DFT results

| formula | system | theory | remark | initial-state zinc 1s core-electron binding energy minus its mean value in the film without defects [eV] | defect-induced initial-state shift in the Zn 1s binding energy of the same atom [eV] |
|---|---|---|---|---|---|
| amorphous In-Zn oxide (In:Zn = 1:3) | Zn atom (bonded to 5 O; 3.82 Å from the defect) at interstitial H (charge -1; as H on metal; nearest metals Zn at 1.6 Å, Zn at 1.9 Å, In at 2.2 Å, Zn at 3.0 Å and Zn at 3.1 Å) | r2SCAN meta-GGA | not checked against measurements; a learned potential made the glass; usually not the lowest form at this charge; without the cell's charged background, about 0.2 eV higher per unit of positive charge; with the core hole its sign may differ | -0.38 | -0.02 |
| InGaZnO₄ quenched into the amorphous state at 3 K ps⁻¹ | Zn atom (bonded to 4 O; to 5 O without the defect; 2.64 Å from the defect) at an O vacancy (charge +2; the missing O was bonded to 2 In and 1 Ga; nearest metals Ga at 2.3 Å, In at 2.5 Å, Zn at 2.6 Å, In at 2.9 Å and Zn at 3.2 Å) | r2SCAN meta-GGA | not checked against measurements; a learned potential made the glass; includes a lasting rearrangement of the glass; without the cell's charged background, about 0.2 eV higher per unit of positive charge; with the core hole its sign may differ | 0.14 | 0.26 |
| amorphous In-Ga-Zn-O (In:Ga:Zn = 5:1:3) | Zn atom (bonded to 4 O; 3.86 Å from the defect) at interstitial H (charge +1; as a hydroxyl; nearest metals Zn at 2.4 Å, Ga at 2.4 Å, In at 2.4 Å, In at 2.5 Å and Zn at 2.6 Å) | r2SCAN meta-GGA | not checked against measurements; a learned potential made the glass; without the cell's charged background, about 0.2 eV higher per unit of positive charge; with the core hole its sign may differ | 0.42 | 0.04 |
| amorphous In-Ga-Zn oxide (In:Ga:Zn = 5:1:6) | Zn atom (bonded to 4 O; 3.75 Å from the defect) at an O vacancy with one H 2.7 Å away (charge -1; as H on metal; the missing O was bonded to 1 In, 1 Ga and 1 Zn; the metals nearest to the vacant site are Ga at 1.6 Å, Zn at 1.7 Å, In at 2.3 Å, Zn at 3.2 Å and Zn at 3.7 Å) | r2SCAN meta-GGA | not checked against measurements; a learned potential made the glass; it may ionize in a larger cell; metals trap two of the electrons, and in HSE06 such forms are almost never as stable as charge +1; without the cell's charged background, about 0.2 eV higher per unit of positive charge; with the core hole its sign may differ | 0.00 | -0.13 |
| non-crystalline Ga-Zn oxide of metal composition Ga:Zn = 1:5 | Zn atom (bonded to 3 O; to 4 O without the defect; 2.47 Å from the defect) at an O vacancy (charge 0; the missing O was bonded to 4 Zn; nearest metals Zn at 1.5 Å, Zn at 1.8 Å, Zn at 1.9 Å, Zn at 2.5 Å and Zn at 3.3 Å) | r2SCAN meta-GGA | not checked against measurements; a learned potential made the glass; with the core hole its sign may differ | 0.82 | 0.55 |
| non-crystalline Ga-Zn oxide of metal composition Ga:Zn = 1:2 | Zn atom (bonded to 4 O; 3.51 Å from the defect) at an O vacancy with one H 2.1 Å away (charge +1; as H on metal; the missing O was bonded to 3 Ga; the metals nearest to the vacant site are Ga at 1.9 Å, Ga at 2.2 Å, Ga at 2.4 Å, Zn at 2.6 Å and Zn at 2.7 Å) | r2SCAN meta-GGA | not checked against measurements; a learned potential made the glass; without the cell's charged background, about 0.2 eV higher per unit of positive charge; with the core hole its sign may differ | 0.35 | 0.04 |
| non-crystalline In-Zn oxide of metal composition In:Zn = 1:2 | Zn atom (bonded to 6 O; to 5 O without the defect; 3.92 Å from the defect) at interstitial H (charge -1; as H on metal; nearest metals Zn at 1.7 Å, In at 2.0 Å, Zn at 2.7 Å, In at 2.8 Å and Zn at 2.9 Å) | r2SCAN meta-GGA | not checked against measurements; a learned potential made the glass; usually not the lowest form at this charge; includes a lasting rearrangement of the glass; without the cell's charged background, about 0.2 eV higher per unit of positive charge; with the core hole its sign may differ | -0.30 | -0.40 |
| amorphous In-Ga-Zn oxide (In:Ga:Zn = 1:3:6) | Zn atom (bonded to 4 O; to 5 O without the defect; 3.51 Å from the defect) at an O vacancy with one H 4.2 Å away (charge -1; as H on metal; the missing O was bonded to 1 Ga and 3 Zn; the metals nearest to the vacant site are Zn at 1.4 Å, Zn at 1.4 Å, Zn at 1.6 Å, Zn at 3.4 Å and Zn at 3.4 Å) | r2SCAN meta-GGA | not checked against measurements; a learned potential made the glass; metals trap two of the electrons, and in HSE06 such forms are almost never as stable as charge +1; without the cell's charged background, about 0.2 eV higher per unit of positive charge; with the core hole its sign may differ | 0.15 | 0.13 |
| amorphous In-Ga-Zn-O (In:Ga:Zn = 2:3:1) | Zn atom (neighbours O at 1.91, 1.95, 2.10, 2.11 and 2.45 Å; nearest metal Ga at 2.93 Å; 3.05 Å from the defect) at interstitial H (charge +1; as a hydroxyl; nearest metals Ga at 2.5 Å, In at 2.7 Å, In at 2.9 Å, Zn at 3.1 Å and Ga at 3.1 Å) | r2SCAN meta-GGA | not checked against measurements; a learned potential made the glass; without the cell's charged background, about 0.2 eV higher per unit of positive charge; with the core hole its sign may differ | -0.19 | 0.26 |
| amorphous In-Ga-Zn-O (In:Ga:Zn = 3:1:1) | Zn atom (neighbours O at 1.96, 1.99, 2.04 and 2.43 Å; H at 1.60 Å; nearest metal Ga at 2.91 Å; 1.6 Å from the defect) at an O vacancy holding one H (charge -1; as H on metal; the missing O was bonded to 2 In and 2 Zn; nearest metals Zn at 1.7 Å, Zn at 1.9 Å, In at 2.4 Å, Zn at 2.5 Å and Ga at 3.2 Å) | r2SCAN meta-GGA | not checked against measurements; a learned potential made the glass; it may ionize in a larger cell; metals trap two of the electrons, and in HSE06 such forms are almost never as stable as charge +1; includes a lasting rearrangement of the glass; without the cell's charged background, about 0.2 eV higher per unit of positive charge; with the core hole its sign may differ | 0.37 | 0.77 |
| amorphous In-Ga-Zn-O (In:Ga:Zn = 4:1:1) | Zn atom (bonded to 4 O; 2.66 Å from the defect) at interstitial H (charge -1; as H on metal; nearest metals Ga at 1.6 Å, Zn at 1.8 Å, In at 2.5 Å, Zn at 2.7 Å and Ga at 3.1 Å) | r2SCAN meta-GGA | not checked against measurements; a learned potential made the glass; usually not the lowest form at this charge; includes a lasting rearrangement of the glass; without the cell's charged background, about 0.2 eV higher per unit of positive charge; with the core hole its sign may differ | -0.21 | 0.10 |
| amorphous In-Ga-Zn oxide (In:Ga:Zn = 1:2:1) | Zn atom (bonded to 4 O; 3.92 Å from the defect) at an O vacancy (charge 0; the missing O was bonded to 2 In and 1 Ga; nearest metals Zn at 1.5 Å, Ga at 1.8 Å, In at 2.2 Å, In at 2.4 Å and In at 3.7 Å) | r2SCAN meta-GGA | not checked against measurements; a learned potential made the glass; with the core hole its sign may differ | -0.12 | 0.06 |
| amorphous Ga-Zn oxide (Ga:Zn = 1:1) | Zn atom (bonded to 4 O; 3.40 Å from the defect) at an O vacancy (charge +2; the missing O was bonded to 1 Ga and 2 Zn; nearest metals Zn at 1.9 Å, Ga at 2.4 Å, Zn at 2.4 Å, Ga at 2.7 Å and Zn at 2.8 Å) | r2SCAN meta-GGA | not checked against measurements; a learned potential made the glass; without the cell's charged background, about 0.2 eV higher per unit of positive charge; with the core hole its sign may differ | 0.04 | 0.06 |
| amorphous In-Ga-Zn oxide (In:Ga:Zn = 1:1:4) | Zn atom (bonded to 4 O; 3.41 Å from the defect) at interstitial H (charge +1; as a hydroxyl; nearest metals Zn at 2.4 Å, In at 2.5 Å, Zn at 2.5 Å, In at 2.6 Å and Zn at 2.7 Å) | r2SCAN meta-GGA | not checked against measurements; a learned potential made the glass; includes a lasting rearrangement of the glass; without the cell's charged background, about 0.2 eV higher per unit of positive charge; with the core hole its sign may differ | -0.31 | -0.27 |
| amorphous In-Ga-Zn-O (In:Ga:Zn = 2:1:2) | Zn atom (bonded to 4 O; 3.15 Å from the defect) at an O vacancy (charge +2; the missing O was bonded to 1 In and 3 Zn; nearest metals Zn at 1.9 Å, Zn at 2.4 Å, Zn at 2.4 Å, In at 2.6 Å and Zn at 3.1 Å) | r2SCAN meta-GGA | not checked against measurements; a learned potential made the glass; without the cell's charged background, about 0.2 eV higher per unit of positive charge; with the core hole its sign may differ | -0.38 | -0.23 |
| amorphous In-Ga-Zn-O (In:Ga:Zn = 2:1:3) | Zn atom (bonded to 4 O; 2.55 Å from the defect) (the higher in shift of 2 such) at interstitial H (charge -1; as a hydroxyl; nearest metals Zn at 2.6 Å, Zn at 2.6 Å, In at 2.6 Å, In at 2.8 Å and In at 2.8 Å) | r2SCAN meta-GGA | not checked against measurements; a learned potential made the glass; it may ionize in a larger cell; metals trap two of the electrons, and in HSE06 such forms are almost never as stable as charge +1; includes a lasting rearrangement of the glass; without the cell's charged background, about 0.2 eV higher per unit of positive charge; with the core hole its sign may differ | 0.43 | 0.29 |